Q: What does r²SCAN+rVV10 give for Cs4PoSe in P4/mmm?
A: The formation energy is -1.2 eV/atom.

Q: What does r2SCAN give for Ca6Ag2AuN in P21/c?
A: The formation energy is -0.5 eV/atom.

Q: What does r2SCAN give for Ba2Au4Zn3Bi in P-4m2?
A: The formation energy is -0.5 eV/atom.

Q: What does r2SCAN give for Ca4LaO(BO3)3 in Cm?
A: The formation energy is -3.2 eV/atom.

Q: What does r2SCAN give for Y2Ag3Au2 in Cmmm?
A: The formation energy is -0.5 eV/atom.

Task: estimate the r²SCAN+rVV10 result for K2PmYS4 in P2/m.
Answer: formation energy -2.2 eV/atom

Q: What does r²SCAN+U give for Pb2Mo(PO4)(P2O7) in P21/c?
A: The formation energy is -2.3 eV/atom.

Q: What does r2SCAN give for Sc3MgIn2 in C2/m?
A: The formation energy is -0.4 eV/atom.

Q: What does r2SCAN give for Ba2Pd5Au5 in Pmmm?
A: The formation energy is -0.6 eV/atom.

Q: What does r2SCAN give for CaPtSb in P-6m2?
A: The formation energy is -1.0 eV/atom.

Task: estimate the r²SCAN+rVV10 result for Ba8Rh3Pd in R-3m.
Answer: formation energy -0.2 eV/atom

Task: estimate the r2SCAN result for ordered Ta0.5Nb0.5Mn in Fm-3m.
Answer: formation energy -0.1 eV/atom

Task: estimate the r2SCAN result for Sr2Ag3In4Ge in P-4m2.
Answer: formation energy -0.3 eV/atom

Task: estimate the r²SCAN+U result for FrFeCr2O8 in P-3.
Answer: formation energy -1.8 eV/atom

Q: What does r2SCAN give for K2YbMoO4(PO4) in Ibca?
A: The formation energy is -2.7 eV/atom.

Q: What does r2SCAN give for ZrNi9Zn2 in P4/mmm?
A: The formation energy is -0.2 eV/atom.

Task: estimate the r2SCAN result for LiMgRhH6 in P-43m.
Answer: formation energy -0.4 eV/atom

Task: estimate the r2SCAN result for CoAuSb2 in P-3m1.
Answer: formation energy 0.0 eV/atom

Task: estimate the r2SCAN result for Rh4ZnAl5 in P4/mmm.
Answer: formation energy -0.9 eV/atom

Task: estimate the r2SCAN result for Pd8Ga2Si in C2/m.
Answer: formation energy -0.5 eV/atom

Task: estimate the r²SCAN+rVV10 result for Cs3NpPu3Te8 in R-3m.
Answer: formation energy -1.4 eV/atom

Q: What does r2SCAN give for Rb3PbHg2F9 in P-3m1?
A: The formation energy is -2.3 eV/atom.

Task: estimate the r2SCAN result for KY(SeO4)2 in C2/m.
Answer: formation energy -1.7 eV/atom

Task: estimate the r2SCAN result for Sr5La6Ta4O24 in C2/c.
Answer: formation energy -3.5 eV/atom